Simulation summary

crystal; system; method; remark; zinc-67 quadrupolar coupling C_Q [MHz]; quadrupole asymmetry parameter η
a-InGaZnO₄ (low density, 5.53 g/cc); "Zn atom (bonded to 3 O; to 4 O without the defect; 3.23 Å from the defect) at an O vacancy holding one H (charge +1; as H on metal; the missing O was bonded to 2 In and 1 Ga; nearest metals In at 2.0 Å, In at 2.2 Å, Ga at 2.9 Å, Ga at 3.1 Å and Zn at 3.2 Å)"; DFT-r2SCAN; "such values missed their lab check; a learned potential made the glass"; 49.4; 0.81